Simulation summary

## TaNb2C2 (tantalum niobium carbide) in R-3m, #166, molybdenum substituting for niobium (Mo_Nb), on 1 of 14 sublattice sites
HSE06 hybrid DFT results
energy of substitution: 1.09 eV

## ScCuSe2 in C2/m, (001) surface, 11.7 Å film
HSE12s results
electron affinity: 3.55 eV

## intermetallic Nb2MnRu3 in P4/mmm, #123
r2SCAN meta-GGA results
net spin moment: 0.77 μB/atom

## InAl5N4P2 in Cm, #8, neutral aluminum vacancy (V_Al) (site 1 of 5), periodic cell with 36 atoms
r2SCAN meta-GGA results
remark: doubtful
mean density of states in a window of roughly ±0.4 eV centred on EF: 0.064 states/eV per atom